First-principles data

Crystal & Space group & Case & Theory & Computed band gap [eV] \\
\hline
In4P2AsSb & P3m1 & - & r2SCANh+SOC & 0.34 \\
hexagonal ordered GaTe₀.₅S₀.₅ & P6₃mc & +0.8% biaxial strain parallel to (0001) & rVV10 & 0.49 \\